Computed values

Boltzmann equation in PET-MAD, on a structure that the potential relaxed and DFT didn't run on barium orthotitanate (space group #12), temperature: 300 finished: relative coherence contribution to the lattice thermal conductivity at 300 K (BTE, machine-learned potential) = 27 %, Γ_4ph/Γ_total of heat-carrying modes (300 K, BTE, ML potential) = 17 %, κ-weighted median phonon MFP (MLIP, BTE, 300 K) = 3.8 nm
Boltzmann equation in PET-MAD, on a structure that the potential relaxed and DFT didn't run on YAB (YAB) (space group #155), temperature: 300 finished: relative coherence contribution to the lattice thermal conductivity at 300 K (BTE, machine-learned potential) = 7 %, Γ_4ph/Γ_total of heat-carrying modes (300 K, BTE, ML potential) = 7 %, κ-weighted median phonon MFP (MLIP, BTE, 300 K) = 17.1 nm, phonon thermal conductivity along a at 300 K from the BTE with MLIP force constants = 8.15 W m-1 K-1, lattice thermal conductivity κb at 300 K from BTE calculations with an ML potential = 8.15 W m-1 K-1, κL,c(300 K) from MLIP + phonon BTE = 10.06 W m-1 K-1 [experimental value: thermal conductivity 11.591 W/(m K) (single crystal, along c)]